First-principles data

1. PdCaBa₃ (space group Pm3̄m, no. 221): DFT (r2SCAN) permittivity at 633 nm (ε1) -6.7, permittivity at 633 nm (ε2) 6.9
2. BiGdO₄ (space group P2₁/c, no. 14): hybrid DFT (HSE06) calculated least direct gap 2.25 eV, calculated band gap with spin-orbit coupling 2.21 eV